1. La2CuZnSi2 (P-6m2), (11-20) surface, 4.2 Å film: PBEsol work function Φ 3.35 eV